When the (101) surface of Ca5Zn4Ga (space group P4/mmm) (10.6 Å film) is calculated with HSE06, the E$_{vac}$ − E$_{F}$ is 3.02 eV.
When the (110) surface of Ga (space group Cmcm) (10.5 Å film) is calculated with SCAN, the E$_{vac}$ − E$_{F}$ is 4.27 eV. In the lab, Ga (Cmce) shows a work function of 4.32 eV (polycrystal, photoelectric effect).